{"formula": "triclinic Bi₃SbO₇", "sg": "P-1", "xc": "r2SCAN, without spin-orbit coupling, over all directions", "electron band mass [m₀]": 0.86}